DFT results

formula, symmetry, case, method, remark, result
Mn₄O₈Sn, C2/m, "neutral O-site vacancy (site 1 of 3), 26-atom supercell", TM, not the ground state, total spin magnetic moment of the cell 32 μ_B; maximum site-projected spin moment 3.733 μ_B
Cu₂ScTe₄Y, P2/m, "Ti at the Y position, substituted fraction x = 1/4", DFT-r2SCAN, -, calculated E_LUMO − E_HOMO 0.192 eV